Computed values

CdZn2Te3 (Cc), (22-1) surface by r2SCAN+rVV10 => surface energy 0.5 J/m2
tetragonal tantalum silicide (Ta<sub>2</sub>Si) (I4/mcm, no. 140), (001)-oriented surface by r2SCAN meta-GGA => surface energy 2.8 J/m2
orthorhombic barium nickel hydride (BaNiH<sub>4</sub>) (Cmcm, no. 63), (010)-oriented surface, no spin by r2SCAN meta-GGA => surface energy 0.4 J/m2
orthorhombic barium lanthanum oxide (BaLa<sub>2</sub>O<sub>4</sub>) (Pnma, no. 62), (101)-oriented surface by r2SCAN meta-GGA => surface energy 0.9 J/m2
trigonal LiAsTeO<sub>6</sub> (P-31c, no. 163), (0001)-oriented surface by r2SCAN meta-GGA (remark: may be polar) => surface energy 1.0 J/m2
tetragonal SrTeO<sub>4</sub> (I4<sub>1</sub>/a, no. 88), (001)-oriented surface by r2SCAN meta-GGA => surface energy 0.6 J/m2
Fe2Ge (P-3m1), (11-20) surface by r2SCAN meta-GGA => surface energy 1.1 J/m2
orthorhombic scandium nickel carbide (Sc<sub>3</sub>NiC<sub>4</sub>) (Immm, no. 71), (112)-oriented surface, no spin by r2SCAN meta-GGA => surface energy 1.6 J/m2
Be2GeSiN4 (I-4), (100) surface by r2SCAN meta-GGA => surface energy 3.8 J/m2
MnZnSb (P21/m), (001) surface by r2SCAN meta-GGA => surface energy 0.5 J/m2
tetragonal barium sulfide (BaS<sub>3</sub>) (P-42<sub>1</sub>m, no. 113), (111)-oriented surface by r2SCAN meta-GGA => surface energy 0.4 J/m2
monoclinic P<sub>4</sub>O<sub>3</sub>S<sub>6</sub> (P2<sub>1</sub>/m, no. 11), (20-1)-oriented surface by r2SCAN+D4 => surface energy 0.1 J/m2
monoclinic platinum silicide (Pt<sub>6</sub>Si<sub>5</sub>) (P2<sub>1</sub>/m, no. 11), (100)-oriented surface by r2SCAN meta-GGA => surface energy 1.5 J/m2
monoclinic bismuth oxide (Bi<sub>3</sub>O<sub>5</sub>) (C2/m, no. 12), (100)-oriented surface by r2SCAN+rVV10 (remark: perhaps lowered by a distortion) => surface energy 0.6 J/m2
rhombohedral Co<sub>10</sub>Ge<sub>3</sub>O<sub>16</sub> (R-3m, no. 166), (10-14)-oriented surface by r2SCAN meta-GGA => surface energy 1.1 J/m2
orthorhombic intermetallic TbAgGa<sub>2</sub> (Cmcm, no. 63), (041)-oriented surface by r2SCAN meta-GGA => surface energy 1.2 J/m2
monoclinic scandium selenide (Sc<sub>5</sub>Se<sub>2</sub>) (C2/c, no. 15), (20-1)-oriented surface by r2SCAN meta-GGA => surface energy 1.1 J/m2
tetragonal platinum indium silicide (Pt<sub>7</sub>InSi<sub>2</sub>) (I4/mmm, no. 139), (114)-oriented surface by r2SCAN meta-GGA => surface energy 1.7 J/m2
Ba2Ti6O13 (C2/m), (401) surface by r2SCAN meta-GGA => surface energy 0.9 J/m2
tetragonal HfCuGeAs (P4/nmm, no. 129), (102)-oriented surface by r2SCAN meta-GGA => surface energy 1.2 J/m2
orthorhombic manganese cobalt arsenide (MnCoAs) (Pnma, no. 62), (210)-oriented surface by r2SCAN meta-GGA => surface energy 1.1 J/m2
Bi2CoFeO6 (P4mm), (201) surface by r2SCAN meta-GGA => surface energy 0.9 J/m2
orthorhombic intermetallic MnFeAl<sub>12</sub> (Amm2, no. 38), (122)-oriented surface by r2SCAN meta-GGA => surface energy 1.3 J/m2
hexagonal intermetallic Ba<sub>2</sub>NiZn (P6<sub>3</sub>/mmc, no. 194), (0001)-oriented surface, no spin by r2SCAN+rVV10 => surface energy 0.3 J/m2
hexagonal cesium chromium fluoride (CsCrF<sub>4</sub>) (P-62m, no. 189), (10-10)-oriented surface by r2SCAN+U => surface energy 0.3 J/m2
ScFe2Si2 (Pbcm), (011) surface by r2SCAN meta-GGA => surface energy 1.9 J/m2
orthorhombic LiCN (Pnma, no. 62), (110)-oriented surface by r2SCAN meta-GGA => surface energy 0.2 J/m2
half-Heusler VFeSb, (110)-oriented surface by r2SCAN meta-GGA => surface energy 1.5 J/m2
rhombohedral bismuth tin telluride (Bi<sub>2</sub>Sn<sub>3</sub>Te<sub>6</sub>) (R-3m, no. 166), (0001)-oriented surface by r2SCAN+rVV10 => surface energy 0.1 J/m2
SrN2 (I4/mmm), (110) surface by r2SCAN meta-GGA => surface energy 0.5 J/m2
Mg2SnGeN4 (Pmn21), (110) surface by r2SCAN meta-GGA => surface energy 1.7 J/m2
rhombohedral ordered ScTe<sub>0.5</sub>S<sub>0.5</sub> (R3m, no. 160), (01-15)-oriented surface by r2SCAN meta-GGA => surface energy 0.7 J/m2